1. HfFe6Ge6 in P6/mmm: DFT (r2SCAN) Bader volume averaged over Hf sites 14.0 Å³, Bader volume averaged over Fe sites 11.3 Å³, Bader volume averaged over Ge sites 16.3 Å³
2. CsMgInF6 in Imma: r²SCAN shifted to the HSE06 gap long-wavelength index of refraction 1.44, ion-clamped dielectric constant 2.07, refractive index at 589 nm 1.45, long-wavelength birefringence 0.011, birefringence at 589 nm 0.011, Abbe no. 87